Computed values

When P substituting for S in W2SSe3 (P3m1) (1 in 4) is calculated with r2SCAN+D3(BJ), the unit cell dimension a is 3.277 Å, the unit cell dimension c is 12.72 Å, the average of the 3 shortest interatomic distances from the doping site is 2.412 Å and the lattice volume change on a per-atom basis is -0.625 %. We ran PBEsol on O_i^0 in chalcopyrite copper aluminum disulfide (32-atom host supercell, chemical potentials taken from the elemental phases) (remark: doubtful) and found that its E_form is -0.81 eV. We ran PBEsol on the HfGeTe4 (110) surface (Cmc21, #36) (7.7 Å thick film) and found that its conduction band minimum below the vacuum level is 4.22 eV. When a freestanding sheet of Nb2S2TeSe is calculated with PBE (remark: doubtful: it includes the strain energy of another functional's geometry), the ΔE_mix vs. isostructural 2D NbSSe and 2D NbSTe is -1.264 meV/atom. When Pb3Si2GeCl18 (R32, #155) is calculated with PBE (remark: doubtful: it includes the strain energy of another functional's geometry), the ΔE_mix vs. P312 PbGeCl6 and P312 PbSiCl6 is -0.026 meV/atom. We ran bond-order (force field) on Cd4TeSe3 (P-43m) and found that its G_H is 16.27 GPa, its VRH Young's modulus is 43.19 GPa, its ΔE_mix vs. F-43m CdTe and F-43m CdSe is 4.682 meV/atom, its Hill-averaged Poisson ratio is 0.328, its v_L (polycrystal) is 3.304 km s⁻¹ and its transverse wave speed c_T in a polycrystalline solid is 1.673 km s⁻¹. When the scheelite-type NaO4I (001) surface (8.8 Å thick film) is calculated with PBE0@PBE, the calculated E_g^dir is 5.202 eV. We ran PBEsol on V_Cu^0 (next to 12 Cu) in Cu7Ni (Fm-3m, #225) (in the nickel-rich limit, using a cell of 32 atoms) and found that its E_form is 1.21 eV.